Calculated properties

Q: What does r2SCAN give for CuIr3La2Sn4 (P-4m2)?
A: The real part of the dielectric function at 633 nm is -2.4 and the imaginary permittivity ε″ at 633 nm is 14.

Task: estimate the HSE06 result for MnO3Zn2 (Cc).
Answer: computed smallest valence-to-conduction band separation at the same k-point 1.86 eV

Task: estimate the HSE06 result for CoCs3F8K3 (C2/m).
Answer: computed smallest valence-to-conduction band separation at the same k-point 3.94 eV

Q: What does r2SCAN give for Au6GaSn2 (C2/m)?
A: The Im ε_inter at ħω = 0.5 eV is 80, the Im ε_inter at ħω = 0.75 eV is 60, the Im ε_inter at ħω = 1 eV is 44, the Im ε_inter at ħω = 1.25 eV is 38, the Im ε_inter at ħω = 1.5 eV is 31 and the Im ε_inter at ħω = 2 eV is 20.